First-principles data

| compound | space group | system | functional | remark | result |
|---|---|---|---|---|---|
| YTaBr<sub>2</sub>Cl<sub>6</sub> | P1, no. 1 | +1% uniaxial strain along [001], other dimensions held | DFT-PBE | - | electron effective mass 2.21 m_e |
| YScO<sub>3</sub> | R-3c, no. 167 | - | DFT-PBE | without LO-TO splitting | highest zone-center phonon 670 cm-1 |
| BiSbTe<sub>3</sub> | R3m, no. 160 | - | PBE+D3(BJ) | doubtful: the gap is so narrow that the bands may be crossed or inverted | theoretical smallest direct gap 0.077 eV |
| CdZn2Se3 | P3m1 | - | DFT-PBEsol | - | electron effective mass 0.07 m_e |
| Ti3MoCN3 | Amm2 | - | DFT-PBEsol | - | lowest optical phonon at the zone centre (negative if imaginary) 136.7 cm⁻¹ |
| NaLaVO4 | P4/nmm | - | PBE+U | - | lattice constant a 3.839 Å; lattice constant c 12.65 Å |
| HfTi<sub>5</sub>N<sub>6</sub> | C2/m, no. 12 | - | GFN1-xTB (tight binding) | - | volume 9.3 Å³/atom |
| HfPtS<sub>4</sub> | P-4m2, no. 115 | - | DFT-PBE | doubtful: it includes the strain energy of another functional's geometry | formation energy -0.47 eV/atom |
| ordered CdSe<sub>0.5</sub>Te<sub>0.5</sub> | P-4m2, no. 115 | +3% biaxial strain in the (001) plane | DFT (r2SCAN) | - | theoretical band gap 0.89 eV |
| Ge2N2O | Cmc21 | -1.5% uniaxial strain along [001] | LDA+SOC | - | electron effective mass 0.33 m_e |
| SnZrO<sub>3</sub> | R3m, no. 160 | - | DFT (r2SCAN) | - | theoretical smallest direct gap 3.202 eV |
| Rb<sub>2</sub>WCl<sub>6</sub> | Fm-3m, no. 225 | at 1 GPa | DFT-PBE | - | density of states within about 0.2 eV of the Fermi level 1.237 states/eV per atom |